First-principles data

Formula & Space group & Theory & Volume [Å³/atom] \\
\hline
BaIBr & Pnma & r2SCAN+rVV10 & 36.9 \\
Ta$_3$CuO$_8$ & C2/c & r2SCAN meta-GGA & 11.6 \\